Calculated properties

amorphous InGaZnO_x (In/Ga/Zn molar ratio 4/1/1), In atom (with a share of the trapped electrons; neighbours O at 2.10, 2.17, 2.24 and 2.29 Å; nearest metal In at 2.92 Å; 1.67 Å from the defect) at an O vacancy with one H 4.1 Å away (charge -1; as H on metal; the missing O was bonded to 3 In and 1 Ga; the metals nearest to the vacant site are In at 1.6 Å, In at 1.7 Å, In at 2.5 Å, In at 3.3 Å and In at 3.4 Å) | LAK ΔSCF on r²SCAN geometries (remark: not checked against measurements; a learned potential made the glass; it may ionize in a larger cell; metals trap two of the electrons, and in HSE06 such forms are almost never as stable as charge +1; without the cell's charged background, about 0.2 eV higher per unit of positive charge) | core-level In 3d binding-energy shift (relative to its element's mean in the defect-free film): -0.61 eV
amorphous InGaZnO_x (In/Ga/Zn molar ratio 2/3/1), In atom (neighbours O at 2.06, 2.07, 2.07, 2.09 and 2.43 Å; nearest metal Ga at 2.94 Å; 2.76 Å from the defect) at interstitial H (charge +1; as a hydroxyl; nearest metals In at 2.5 Å, In at 2.6 Å, In at 2.8 Å, In at 2.9 Å and Ga at 3.1 Å) | LAK ΔSCF on r²SCAN geometries (remark: not checked against measurements; a learned potential made the glass; without the cell's charged background, about 0.2 eV higher per unit of positive charge) | core-level In 3d binding-energy shift (relative to its element's mean in the defect-free film): 0.15 eV
amorphous In-Ga-Zn oxide (In:Ga:Zn = 1:2:1), In atom (with a share of the trapped electrons; neighbours O at 2.11, 2.25, 2.40 and 2.42 Å; nearest metal Ga at 2.63 Å; 1.39 Å from the defect) at an O vacancy with one H 3.9 Å away (charge -1; as H on metal; the missing O was bonded to 1 In and 2 Ga; the metals nearest to the vacant site are In at 1.4 Å, Ga at 1.7 Å, Zn at 2.2 Å, Ga at 2.8 Å and Zn at 3.6 Å) | HSE06 ΔSCF on r²SCAN geometries (remark: not checked against measurements; a learned potential made the glass; metals trap two of the electrons, and in HSE06 such forms are almost never as stable as charge +1; without the cell's charged background, about 0.2 eV higher per unit of positive charge) | core-level In 3d binding-energy shift (relative to its element's mean in the defect-free film): 0.14 eV
amorphous InGaZnO_x (In/Ga/Zn molar ratio 2/1/3), In atom (with a share of the trapped electrons; neighbours O at 2.16, 2.18, 2.23 and 2.39 Å; nearest metal Zn at 2.67 Å; 2.56 Å from the defect) at an O vacancy holding one H (charge -1; as H on metal; the missing O was bonded to 3 In; nearest metals In at 2.1 Å, In at 2.6 Å, In at 2.6 Å, Ga at 2.6 Å and Ga at 3.1 Å) | LAK ΔSCF on r²SCAN geometries (remark: not checked against measurements; a learned potential made the glass; the structure isn't a minimum in HSE06; it may ionize in a larger cell; metals trap two of the electrons, and in HSE06 such forms are almost never as stable as charge +1; without the cell's charged background, about 0.2 eV higher per unit of positive charge) | core-level In 3d binding-energy shift (relative to its element's mean in the defect-free film): -0.95 eV
monoclinic hafnia [P2_1/c], Si on the Hf site adjacent to In on the Hf site, charge -1, atom: In with 7 O at 2.08 to 2.39 Å, part of the defect | HSE06 ΔSCF on r²SCAN geometries (remark: such values missed their lab check, which had only other elements) | core-level In 3d binding-energy shift (relative to In on Hf's site at charge -1): 0.40 eV
amorphous InGaZnO_x (In/Ga/Zn molar ratio 2/1/2), In atom (with a share of the trapped electrons; neighbours O at 2.08, 2.12 and 2.13 Å; nearest metal Ga at 2.65 Å; 2.03 Å from the defect) at an O vacancy holding one H (charge -1; as H on metal; the missing O was bonded to 1 In, 1 Ga and 1 Zn; nearest metals Ga at 1.5 Å, Zn at 1.9 Å, In at 2.0 Å, Zn at 3.4 Å and Zn at 3.7 Å) | HSE06 ΔSCF on r²SCAN geometries (remark: not checked against measurements; a learned potential made the glass; it may ionize in a larger cell; metals trap two of the electrons, and in HSE06 such forms are almost never as stable as charge +1; without the cell's charged background, about 0.2 eV higher per unit of positive charge) | core-level In 3d binding-energy shift (relative to its element's mean in the defect-free film): -0.90 eV
amorphous In-Zn oxide (In:Zn = 1:3), In atom (with a share of the trapped electrons; neighbours O at 2.09, 2.14, 2.15 and 2.23 Å; nearest metal Zn at 2.81 Å; 1.99 Å from the defect) at an O vacancy with one H 2.1 Å away (charge -1; as H on metal; the missing O was bonded to 2 In and 2 Zn; the metals nearest to the vacant site are Zn at 1.7 Å, In at 2.0 Å, Zn at 2.3 Å, In at 2.6 Å and Zn at 2.6 Å) | HSE06 ΔSCF on r²SCAN geometries (remark: not checked against measurements; a learned potential made the glass; it may ionize in a larger cell; metals trap two of the electrons, and in HSE06 such forms are almost never as stable as charge +1; without the cell's charged background, about 0.2 eV higher per unit of positive charge) | core-level In 3d binding-energy shift (relative to its element's mean in the defect-free film): -0.52 eV
a-InGaZnO4 at a low density of 5.24 g/cm³, In atom (with a share of the trapped electrons; neighbours O at 2.07, 2.13 and 2.21 Å; nearest metal In at 2.84 Å; 1.78 Å from the defect) at an O vacancy with one H 4.2 Å away (charge -1; as H on metal; the missing O was bonded to 2 In and 1 Zn; the metals nearest to the vacant site are In at 1.6 Å, In at 1.8 Å, Zn at 2.2 Å, Zn at 2.6 Å and In at 3.4 Å) | r²SCAN ΔSCF (remark: not checked against measurements; a learned potential made the glass; metals trap two of the electrons, and in HSE06 such forms are almost never as stable as charge +1; without the cell's charged background, about 0.2 eV higher per unit of positive charge) | core-level In 3d binding-energy shift (relative to its element's mean in the defect-free film): -0.14 eV
amorphous Al2O3 film on amorphous InGaZn4O7, In atom (bonded to 5 O at 2.05 to 2.15 Å; 2.3 Å from the defect's centre; 2.1 Å into the amorphous InGaZn4O7 from the interface) at an O vacancy (charge +2; 1.4 Å into the amorphous InGaZn4O7 from the interface) in a stack | r²SCAN ΔSCF on HSE06 geometries (remark: atoms' shifts narrowly missed their lab check; one small model of the interface) | core-level In 3d binding-energy shift (relative to the same atom without the defect): 0.65 eV
amorphous In-Ga-Zn oxide (In:Ga:Zn = 5:1:3), In atom (neighbours O at 2.06, 2.13, 2.16 and 2.20 Å; H at 1.85 Å; nearest metal Zn at 3.10 Å; 1.85 Å from the defect) at an O vacancy holding one H (charge -1; as H on metal; the missing O was bonded to 4 In; nearest metals In at 1.8 Å, In at 1.9 Å, In at 2.1 Å, In at 2.8 Å and Ga at 3.7 Å) | HSE06 ΔSCF on r²SCAN geometries (remark: not checked against measurements; a learned potential made the glass; it may ionize in a larger cell; metals trap two of the electrons, and in HSE06 such forms are almost never as stable as charge +1; without the cell's charged background, about 0.2 eV higher per unit of positive charge) | core-level In 3d binding-energy shift (relative to its element's mean in the defect-free film): -0.05 eV
a-In-Zn-O (cation ratio In:Zn = 2:1), In atom (neighbours O at 2.12, 2.14, 2.15, 2.18, 2.22 and 2.37 Å; nearest metal Zn at 2.88 Å), pristine, quenched model 4 | HSE06 ΔSCF on r²SCAN geometries (remark: not checked against measurements; a learned potential made the glass) | core-level In 3d binding-energy shift (relative to its element's mean in the defect-free film): -0.23 eV
a-In-Zn-O (cation ratio In:Zn = 1:2), In atom (with a share of the trapped electrons; neighbours O at 2.22, 2.23 and 2.26 Å; nearest metal Zn at 2.87 Å; 4.03 Å from the defect) at an O vacancy holding one H (charge -1; as H on metal; the missing O was bonded to 4 Zn; nearest metals Zn at 1.7 Å, Zn at 1.8 Å, Zn at 2.3 Å, Zn at 3.2 Å and Zn at 3.4 Å) | r²SCAN ΔSCF (remark: not checked against measurements; a learned potential made the glass; it may ionize in a larger cell; metals trap two of the electrons, and in HSE06 such forms are almost never as stable as charge +1; includes a lasting rearrangement of the glass; without the cell's charged background, about 0.2 eV higher per unit of positive charge) | core-level In 3d binding-energy shift (relative to its element's mean in the defect-free film): -0.26 eV